LaO2 in Amm2, orthorhombic by r²SCAN → energy relative to the Immm structure -10.05 meV/atom